Task: estimate the HSE06 result for interstitial hydrogen close to the interface of o-Hf0.5Zr0.5O2(100) with amorphous SiO2 (2.7 Å from interface 2 in a-SiO2, bonded to 1 O for q = +1 and to 1 Si + 1 Zr for q = -1) (remark: one site in one model; a metastable level; its depth differs with its charge; this method missed its lab check; includes rebonding).
Answer: vertical level above valence band of orthorhombic Hf0.5Zr0.5O2 (charge -1 to 0) 0.08 eV, relaxation energy after the vertical transition (charge -1 to 0) 2.26 eV and mass-weighted displacement ΔQ between the charge states (0/-1) 5.0 amu^½ Å